Calculations on the gas-phase reaction SnH3Et → SnH4 + C2H4 with transition-state theory on ωB97M-V//PBE0-D3(BJ) (remark: not checked against measurements) yield a log10 of the high-pressure-limit rate constant in s⁻¹ at 200 °C of -26.0, a log10 of the high-pressure-limit rate constant in s⁻¹ at 300 °C of -19.1 and a log10 of the high-pressure-limit rate constant in s⁻¹ at 400 °C of -14.3.